Computed values

* In-Al compound In2Al5 (C2/m, No. 12), biaxially strained by -0.5% in the (100) plane: DFT (PBEsol) N(E) within ~0.2 eV of EF 0.400 states/eV per atom
* lead copper cadmium oxide Pb2CuCdO4 (P4/mmm, No. 123), pressure: 6 GPa: DFT-LDA N(E) within ~0.2 eV of EF 0.128 states/eV per atom